Au6HfSc in #25 by r2SCAN => mean Bader charge (Sc) 1.73 e, mean Bader charge (Hf) 1.96 e, mean Bader charge (Au) -0.61 e
ordered RuSb0.5As1.5 in #6 by r2SCAN shifted to the HSE06 gap => computed onset above band gap 0.60 eV, onset of direct absorption at 10 per μm 1.58 eV, direct absorption at 589 nm 24 per μm, efficiency of an ideal solar cell 0.5 μm thick by direct absorption 12.8 %
As4CaRu6 in #187 by r2SCAN => shear modulus 95.5 GPa, Young's modulus 248 GPa, Poisson ratio 0.30, density 9.31 g/cm³, hydrostatic bulk modulus 205 GPa, universal anisotropy index 0.09
TiMnCoRh in F-43m by r2SCAN => log moment slope with log volume 0.90, hydrostatic bulk modulus 174 GPa
BNa3P2 in #14 by r2SCAN shifted to the HSE06 gap => refractive index at long wavelengths 2.26, electronic permittivity 5.12, refractive index at 589 nm 2.53, birefringence at long wavelengths 0.533, birefringence at 589 nm 0.787, Abbe number 5.2
tetragonal Mo2N by HSE06 => computed band gap 0.00 eV; vs measured: Mo2N (phase not stated): band gap 0 eV (a metal, no gap)
PuRa2S6 in #137 by r2SCAN+rVV10 shifted to the HSE06 gap => refractive index at long wavelengths 2.53, electronic permittivity 6.40, refractive index at 589 nm 2.45, birefringence at long wavelengths 0.083, birefringence at 589 nm 0.634, onset of direct absorption at 1 per μm 1.56 eV
AsF6LiSn in #143 by r2SCAN+rVV10 shifted to the HSE06 gap => onset of direct absorption at 1 per μm 5.35 eV, computed onset above band gap 0.16 eV, onset of direct absorption at 10 per μm 5.51 eV, direct absorption at 589 nm 0.00 per μm, efficiency of an ideal solar cell 0.5 μm thick by direct absorption 0.0 %
B2Bi2O7Sr in #176 by r2SCAN shifted to the HSE06 gap with spin–orbit coupling => refractive index at 589 nm (across c) 2.30, refractive index at 589 nm (along c) 2.20
As2MnTi6 in #189 by r2SCAN => log moment slope with log volume 3.14, hydrostatic bulk modulus 127 GPa
Cr3Ir7 in #12 by r2SCAN => electrons per atom (filled shells, Cr 3d) 5.0, band centre from the Fermi level (filled shells, Cr 3d) -2.34 eV, electrons per atom (filled shells, Ir 5d) 7.9, band centre from the Fermi level (filled shells, Ir 5d) -3.68 eV
AuFeTe4 in #12 by r2SCAN => mean spins with what they induce (Fe) 2.65 μB